{"compound": "RbGeFBr₂", "space_group": "P2₁/m, no. 11", "method": "r²SCANh", "calculated widest DOS gap near the Fermi level E_F [eV]": 4.560, "calculated electronic gap between occupied and empty levels [eV]": 4.560}
{"compound": "monoclinic wolframite-type copper tungstate", "space_group": "P2/c, no. 13", "system": "Y incorporated on the W sublattice, site fraction 1/4", "method": "hybrid DFT (HSE06)", "remark": "not the ground state", "calculated electronic gap between occupied and empty levels [eV]": 1.215, "total spin moment per cell [μB]": 3, "largest atomic spin magnetic moment [μB]": 1.127}
{"compound": "Cu₄Ca₃Si₂(010) surface", "space_group": "C2/m, no. 12", "system": "6.0 Å slab", "method": "hybrid DFT (HSE06)", "workfunction [eV]": 3.58}
{"compound": "ZnCd₇Te₈", "space_group": "P3m1, no. 156", "system": "neutral Te monovacancy (site 1 of 8), cell size N_atoms = 48", "method": "hybrid DFT (HSE06)", "calculated widest DOS gap near the Fermi level E_F [eV]": 1.461, "calculated electronic gap between occupied and empty levels [eV]": 1.461}
{"compound": "Ga₂ZnY", "space_group": "P4/mmm, no. 123", "system": "neutral Zn monovacancy, relative to the pure elements, supercell of 32 atoms", "method": "hybrid DFT (HSE06)", "remark": "doubtful: it includes the strain energy of another functional's geometry", "E_form [eV]": 1.13}
{"compound": "In8P7As", "space_group": "Pmmm", "system": "Sn substituting for In (site 1 of 4), 1 in 16", "method": "DFT-PBEsol", "energy of substitution [eV]": -0.17}
{"compound": "L1₁-ordered CuPt", "system": "Bi incorporated on the Cu sublattice, site fraction 1/16", "method": "DFT-PBEsol", "energy of substitution [eV]": 0.88}
{"compound": "Mg₂CaS₃", "space_group": "P3̄m1, no. 164", "method": "N12", "volume [Å³ per atom]": 18.5}
{"compound": "Sn₂CdMgAs₄", "space_group": "I4̄, no. 82", "system": "Zn incorporated on the Cd sublattice, site fraction 1/8", "method": "AK13", "calculated widest DOS gap near the Fermi level E_F [eV]": 1.014, "calculated electronic gap between occupied and empty levels [eV]": 1.014}
{"compound": "Al₂CuAg₃", "space_group": "P3m1, no. 156", "system": "Zn incorporated on the Al sublattice (site 2 of 2), site fraction 1/8", "method": "r²SCAN+SOC", "remark": "doubtful: it includes the strain energy of another functional's geometry", "energy of substitution [eV]": -0.06}
{"compound": "1T-titanium diselenide", "method": "HSE06+D3(BJ)", "average DOS within approximately ±0.4 eV of the Fermi level [states/eV per atom]": 0.164}
{"compound": "bismuth oxide(010) surface", "space_group": "Pbcn, no. 60", "system": "7.8 Å slab", "measured": "bulk Bi2O3 (β, tetragonal, P-421c): band gap = 2.58 eV", "method": "hybrid DFT (HSE06)", "calculated lowest direct bandgap [eV]": 3.778}